ordered MnSi0.5Ge1.5 (space group Amm2) by PBEsol+DMFT (remark: not the ground state) => calculated bandgap 0.00 eV
SrAg2Te2 (10-11) surface (space group P-3m1), 14.2 Å film by HISS => calculated bandgap 2.28 eV